r²SCAN predicts that the (001) X1-Lu2SiO5 surface (outermost layer O, subsurface half a layer of Lu2Si2O2, O, O and O) has an outer atoms move out from slab middle (O) of -0.03 Å.
r²SCAN with HSE06 band edges gives interstitial hydrogen in BaAg2S2 (space group P-3m1) (Δμ at the growth limit of lowest defect ΔH_f) a formation energy with Fermi level at valence band top (charge +1) of 0.21 eV, a formation energy with Fermi level at valence band top (charge 0) of 2.14 eV and a formation energy with Fermi level at valence band top (charge -1) of 3.16 eV.
r²SCAN predicts that the zirconium-tantalum pair (Zr_{Hf}–Ta_{Hf}) in monoclinic HfO2 (space group P21/c) has a transition level above valence band (+1/0) of 3.85 eV and a transition level above valence band (0/-1) of 4.31 eV.
HSE06 gives a random solid solution of Ca0.375Sr0.625V4O9 (space group P4/n) a computed band gap of 3.99 eV.
r²SCAN+rVV10 with HSE06 band edges predicts that a magnesium dopant on a copper site in Cu6NbVTe8 (space group P-42m) (2f (0.5, 0, 0.5), growth limit minimizing the defect's ΔH_f) has a formation energy with Fermi level at valence band top (charge +1) of 0.72 eV, a formation energy with Fermi level at valence band top (charge 0) of 1.21 eV, a formation energy with Fermi level at valence band top (charge -1) of 2.06 eV and a formation energy with Fermi level at valence band top (charge -2) of 3.47 eV.
r²SCAN+rVV10 gives RhAsS4 (space group C2/m) an exfoliation energy of 19.9 meV/Å², an exfoliation energy of 68 meV/atom, an exfoliation energy from a better stacking of 20.3 meV/Å² and a layer ionisation energy of 6.39 eV.
DD-RSH-CAM predicts that a chlorine dopant on an oxygen site in aragonite-type PrBO3 (Wyckoff 4c, x = 0.1, y = 0.25, z = 0.57) (remark: 4f levels left out) has a transition level above valence band (+1/-1) of 5.63 eV and a transition level below conduction band (+1/-1) of 2.39 eV.
r²SCAN+rVV10 with HSE06 band edges predicts that F on Te's site in Ag2InGaTe4 (space group I-4) (in the growth that favours it most) has a formation energy with Fermi level in mid gap of 1.81 eV.
r²SCAN+rVV10 with HSE06 band edges predicts that N on Se's site in Sr2GeSe4 (space group Ama2) (site 4b at 0.25 0.08 0.81) has a zero phonon line (electron capture at charge 0) of 1.86 eV, a relaxation energy (electron capture at charge 0) of 0.57 eV, a mean phonon energy (electron capture at charge 0) of 25 meV, a lower bound on the Huang Rhys factor (electron capture at charge 0) of 22.5, a classical barrier to nonradiative capture (electron capture at charge 0) of 0.74 eV and an emission peak if radiative (electron capture at charge 0) of 1.29 eV.
r²SCAN+U predicts that a (100) slab of Na2UO2(BO3) (space group Cmcm) (outermost layer Na (out of NaO), subsurface O (out of NaO) and UO3B) has a moment within spheres of topmost atoms (U) of 0.79 μB.
r²SCAN+rVV10 with HSE06 band edges predicts that a magnesium dopant on a gallium site in GaPoBr (space group P21/c) (remark: further charges may be stable) has a transition level above valence band (0/-1) of 0.89 eV and a transition level below conduction band (0/-1) of 1.31 eV.
r²SCAN predicts that the (110) surface of Hf4ZrC4 (space group I4/m) (ending in half a plane of Zr over HfC) has an outer atoms move out from slab middle (Zr) of -0.17 Å.